ZrF (zirconium(I) fluoride) (R-3m) by r²SCAN+rVV10 => C11 180 GPa, C12 81.2 GPa, C13 25.0 GPa, C33 57.2 GPa, C44 20.6 GPa, C14 16.5 GPa
Ba1 La5 S8 (I-4) by r2SCAN => C11 119 GPa, C12 46.5 GPa, C13 43.8 GPa, C33 122 GPa, C44 29.7 GPa, C66 22.0 GPa
Hf2GaAl (P21/m) by r2SCAN => C11 245 GPa, C12 65.6 GPa, C13 76.7 GPa, C22 219 GPa, C23 111 GPa, C33 180 GPa
MgZr2Rh2 (P4/mbm) by r2SCAN => C11 169 GPa, C12 118 GPa, C13 112 GPa, C33 202 GPa, C44 41.2 GPa, C66 52.4 GPa
RbZn(HSeO3)2Br (P2/c) by r2SCAN => C46 -0.5 GPa
Mg(BF4)2 (magnesium fluoroborate) (C2/m) by r²SCAN+rVV10 => C46 -18.6 GPa
In2 Se3 Te1 Zn1 (P1) by r²SCAN+rVV10 => C44 26.7 GPa, C55 26.5 GPa, C66 30.1 GPa, C14 0.3 GPa, C15 -3.8 GPa, C16 3.7 GPa
WPt2Si3 (Pmc21) by r2SCAN => C44 70.0 GPa, C55 109 GPa, C66 144 GPa
O3 Sr1 U1 (Pnma) by r²SCAN+U => C11 208 GPa, C12 87.7 GPa, C13 89.8 GPa, C22 190 GPa, C23 86.4 GPa, C33 193 GPa
Mn2Pd4GaSn (R-3m) by r2SCAN => C11 225 GPa, C12 114 GPa, C13 96.4 GPa, C33 235 GPa, C44 35.2 GPa, C14 -27.4 GPa
Au4 Ba7 O1 (C2/m) by r2SCAN => C46 -5.2 GPa
Ag2 Gd1 Si2 (I4/mmm) by r2SCAN => C11 170 GPa, C12 61.9 GPa, C13 74.0 GPa, C33 178 GPa, C44 72.0 GPa, C66 53.9 GPa